Q: What does revTPSS give for NbCrS4 (space group #187) (+1% (0001) biaxial strain, out-of-plane dimension fixed) (remark: doubtful)?
A: The density of states within about 0.2 eV of the Fermi level is 0.515 states/eV per atom.

Q: What does GGA-PBE give for Sn2Rb2O5 (space group #123)?
A: The density of states within about 0.2 eV of the Fermi level is 0.111 states/eV per atom, the shear modulus (Hill average) is 35.20 GPa, the Young's modulus (Hill average) is 90.79 GPa, the elastic constant C11 is 134.3 GPa, the elastic constant C12 is 103.5 GPa and the elastic constant C13 is 30.10 GPa.

Q: What does r2SCAN+D3(BJ) give for NbTaC2 (space group #166) (under biaxial strain of +1.5% in the (0001) plane)?
A: The density of states within about 0.2 eV of the Fermi level is 0.332 states/eV per atom, the mean Fermi velocity is 7.576 10⁵ m/s, the energy relative to the unstrained cell is 10.02 meV/atom and the mean in-plane stress, positive in tension is 9.300 GPa.

Q: What does SCC-DFTB (tight binding) give for 4H hexagonal Ag (under +4.5% shear between [1-100] and [0001])?
A: The density of states within about 0.2 eV of the Fermi level is 0.336 states/eV per atom, the mean Fermi velocity is 11.07 10⁵ m/s, the energy relative to the unstrained cell is 1.243 meV/atom and the shear stress is 0.594 GPa.

Task: estimate the r²SCAN result for Ti3VSi4 (space group Pmmm).
Answer: density of states within about 0.2 eV of the Fermi level 0.585 states/eV per atom

Task: estimate the GGA-PBE result for Co8RhIr (space group #156) (under biaxial strain of +0.75% in the (0001) plane).
Answer: density of states within about 0.2 eV of the Fermi level 1.084 states/eV per atom, spin polarisation near the Fermi level -35.11 %, largest spin moment on one atom 1.817 μB, energy relative to the unstrained cell 1.841 meV/atom and mean in-plane stress, positive in tension 3.483 GPa

Q: What does GGA-PBE give for SnRuBa2O6 (space group #123) (+1% axial strain in the [100] direction)?
A: The density of states within about 0.2 eV of the Fermi level is 0.315 states/eV per atom, the spin polarisation near the Fermi level is -59.01 %, the largest spin moment on one atom is 1.496 μB, the energy relative to the unstrained cell is 0.900 meV/atom and the uniaxial stress, positive in tension is 2.120 GPa.

Q: What does r²SCAN give for Pb (space group Im-3m)?
A: The density of states within about 0.2 eV of the Fermi level is 0.560 states/eV per atom and the mean Fermi velocity is 13.83 10⁵ m/s.

Q: What does rSCAN give for Al3Li (space group #194) (remark: doubtful)?
A: The density of states within about 0.2 eV of the Fermi level is 0.335 states/eV per atom.

Task: estimate the GGA-PBE result for TiPbCu2O4 (space group #119) (remark: doubtful).
Answer: density of states within about 0.2 eV of the Fermi level 0.326 states/eV per atom

Q: What does RPBE give for Cr (space group Fm-3m)?
A: The density of states within about 0.2 eV of the Fermi level is 1.866 states/eV per atom, the mean Fermi velocity is 3.128 10⁵ m/s and the energy relative to the bcc structure is 385.7 meV/atom.

Q: What does GGA-PBEsol give for V2Se5 (space group #139) (pressurized to 6 GPa) (remark: doubtful: the average over energy may be far from the value at the Fermi level itself, and can even change the other way)?
A: The density of states within about 0.2 eV of the Fermi level is 0.712 states/eV per atom.